Calculated properties

Crystal, Symmetry, Theory, Result
La2YTe4, I-42d, r2SCAN+rVV10, average volume of lanthanum atoms by Bader partitioning 23.1 Å³; average volume of yttrium atoms by Bader partitioning 17.2 Å³; average volume of tellurium atoms by Bader partitioning 38.4 Å³
NbNiB2, Pnma, DFT-r2SCAN, average volume of niobium atoms by Bader partitioning 11.5 Å³; average volume of nickel atoms by Bader partitioning 10.2 Å³; average volume of boron atoms by Bader partitioning 8.2 Å³
Pd3PtS4, P42/m, DFT-r2SCAN, average volume of palladium atoms by Bader partitioning 17.0 Å³; average volume of platinum atoms by Bader partitioning 19.3 Å³; average volume of sulfur atoms by Bader partitioning 17.1 Å³
CuPd2Se2, Ibam, DFT-r2SCAN, average volume of copper atoms by Bader partitioning 11.2 Å³; average volume of palladium atoms by Bader partitioning 16.6 Å³; average volume of selenium atoms by Bader partitioning 19.7 Å³
In2Se3, I41/amd, r2SCAN+rVV10, average volume of indium atoms by Bader partitioning 18.0 Å³; average volume of selenium atoms by Bader partitioning 33.2 Å³
plutonium tetraboride, P4/mbm, DFT-r2SCAN, average volume of plutonium atoms by Bader partitioning 18.1 Å³; average volume of boron atoms by Bader partitioning 8.3 Å³
C13H9BrOS, P21, r2SCAN+rVV10, average volume of carbon atoms by Bader partitioning 10.9 Å³; average volume of hydrogen atoms by Bader partitioning 6.2 Å³; average volume of oxygen atoms by Bader partitioning 18.8 Å³; average volume of sulfur atoms by Bader partitioning 24.8 Å³; average volume of bromine atoms by Bader partitioning 34.0 Å³
Fe5IrAl6, Cmmm, DFT-r2SCAN, average volume of iron atoms by Bader partitioning 17.2 Å³; average volume of iridium atoms by Bader partitioning 27.6 Å³; average volume of aluminum atoms by Bader partitioning 6.6 Å³
MnPt5Ga, P4/mmm, DFT-r2SCAN, average volume of manganese atoms by Bader partitioning 9.6 Å³; average volume of platinum atoms by Bader partitioning 18.0 Å³; average volume of gallium atoms by Bader partitioning 10.3 Å³
CsGaAl2I8, R-3, r2SCAN+rVV10, average volume of cesium atoms by Bader partitioning 42.3 Å³; average volume of gallium atoms by Bader partitioning 24.9 Å³; average volume of aluminum atoms by Bader partitioning 6.8 Å³; average volume of iodine atoms by Bader partitioning 52.3 Å³
K3GaTe3, P21/c, r2SCAN+rVV10, average volume of potassium atoms by Bader partitioning 23.8 Å³; average volume of gallium atoms by Bader partitioning 17.5 Å³; average volume of tellurium atoms by Bader partitioning 56.2 Å³
cesium tellurate, Pnma, DFT-r2SCAN, average volume of cesium atoms by Bader partitioning 36.6 Å³; average volume of tellurium atoms by Bader partitioning 13.0 Å³; average volume of oxygen atoms by Bader partitioning 20.3 Å³
Ba5Ga5Ge, P-6m2, DFT-r2SCAN, average volume of barium atoms by Bader partitioning 30.3 Å³; average volume of gallium atoms by Bader partitioning 25.6 Å³; average volume of germanium atoms by Bader partitioning 52.9 Å³
Ra5Al5Pb, P-6m2, DFT-r2SCAN, average volume of radium atoms by Bader partitioning 37.2 Å³; average volume of aluminum atoms by Bader partitioning 29.7 Å³; average volume of lead atoms by Bader partitioning 65.5 Å³
BiTi8O7, Cmmm, DFT-r2SCAN, average volume of bismuth atoms by Bader partitioning 30.6 Å³; average volume of titanium atoms by Bader partitioning 11.1 Å³; average volume of oxygen atoms by Bader partitioning 11.3 Å³
Sr6La2Al5Ta3O24, R-3m, DFT-r2SCAN, average volume of strontium atoms by Bader partitioning 15.2 Å³; average volume of lanthanum atoms by Bader partitioning 17.1 Å³; average volume of aluminum atoms by Bader partitioning 3.1 Å³; average volume of tantalum atoms by Bader partitioning 8.6 Å³; average volume of oxygen atoms by Bader partitioning 12.4 Å³